- Ru3Rh2Al5 (P2/m): r2SCAN meta-GGA intrinsic resistivity at 300 K 8.4 micro-ohm cm
- MgSc2In (Cmcm): DFT (PBEsol) formation energy -0.33 eV per atom
- TaNi3 (Pm-3n): r²SCAN-L density of states N(E) averaged over approximately EF ± 0.2 eV 0.909 states/eV per atom
- MgVO3 (Cmcm): PBEsol+U highest spin magnetic moment among all atomic sites 1.039 μB
- ordered Ti4Zn0.5Cd0.5 (Cmmm): r2SCAN meta-GGA formation energy -0.03 eV per atom
- InGa2Al3P6 (P3m1): HSE06 hybrid DFT (remark: doubtful) average electron effective mass 0.43 m_0
- HgZn5S5Se (P3m1): DFT (PBEsol) (remark: without LO-TO splitting) maximum zone-center phonon frequency (no LO-TO splitting) 337 cm-1
- 2H-copper aluminum oxide, under uniaxial strain of -4.5% in the [1-100] direction: r2SCAN meta-GGA lowest zone-center optical phonon frequency (negative if imaginary) 75.62 cm-1, lattice thermal conductivity (κxx + κyy + κzz)/3 at room temperature 73.61 W/mK, in-plane (⊥ c) lattice thermal conductivity at room temperature 68.00 W/mK, lattice contribution to the c-axis thermal conductivity at room temperature 84.83 W/mK, average lattice thermal conductivity of the isotopically pure crystal at room temperature 74.92 W/mK [measured: unstrained CuAlO2 (delafossite, R-3m): thermal conductivity 3.5 W/(m K) (298 K, bulk material), thermal conductivity 3.5 W/(m K) (298 K)]